a-ZrO2 on a-Al2O3, Zr atom (bonded to 6 O at 2.03 to 2.22 Å; 3.3 Å from the defect's centre; 3.7 Å into the amorphous ZrO2 from the interface) at an O vacancy (charge -2; 4.2 Å into the amorphous ZrO2 from the interface) in a stack by r²SCAN ΔSCF on HSE06 geometries (remark: atoms' shifts narrowly missed their lab check; one small model of the interface) => Zr 3d core-electron binding energy shift (ΔCEBE), zeroed at the interior average of the amorphous ZrO2 film without the defect -1.79 eV
monoclinic ZrO2, Ta_Zr-V_O pair, charge -3, on the O site with 3 Zr at 2.05 to 2.16 Å, atom: Zr with 6 O at 2.14 to 2.53 Å and 1 Ta at 2.77 Å, 1.9 Å from the defect by PBEsol ΔSCF on r²SCAN geometries (remark: such values missed their lab check, which had only other elements; less sure, as charge may have moved towards the hole) => ΔE_B(Zr 3d) relative to the perfect crystal -2.83 eV
amorphous ZrO2 on amorphous SiO2, Zr atom (bonded to 6 O at 1.95 to 2.46 Å and 1 H at 1.98 Å; bonded to the added H; 1.4 Å into the amorphous ZrO2 from the interface) at interstitial H (charge -1; 3.1 Å into the amorphous ZrO2 from the interface) in a stack by PBEsol ΔSCF on HSE06 geometries (remark: atoms' shifts narrowly missed their lab check; one small model of the interface) => Zr 3d core-electron binding energy shift (ΔCEBE), zeroed at the interior average of the amorphous ZrO2 film without the defect -0.29 eV, Zr 3d initial-state shift with respect to the average binding energy in the interior of the amorphous ZrO2 without the defect -0.31 eV, final-state shift ΔE_FS(Zr 3d) vs. the mean line inside a-ZrO2 without the defect 0.02 eV
Hf0.5Zr0.5O2-on-SiO2 dielectric stack on the (001) surface of silicon, Zr atom (bonded to 6 O at 2.03 to 2.28 Å and 1 H at 2.05 Å; bonded to the added H; 5.0 Å into the amorphous Hf0.5Zr0.5O2 from the SiO2/Hf0.5Zr0.5O2 interface nearest the channel's upper face) at interstitial H (charge -1; 4.7 Å into the amorphous Hf0.5Zr0.5O2 from the SiO2/Hf0.5Zr0.5O2 interface nearest the channel's lower face) in a stack by PBEsol ΔSCF on HSE06 geometries (remark: atoms' shifts narrowly missed their lab check; one small model of the interface; without the defect, a final state kept from drawing electrons into an empty level; a final state kept from drawing electrons into an empty level) => Zr 3d BE shift vs. the same atom without the defect -0.32 eV, ΔE_B^initial(Zr 3d) vs. the same atom without the defect -0.23 eV, Zr 3d chemical shift due to final-state effects, relative to the same atom in the defect-free system -0.09 eV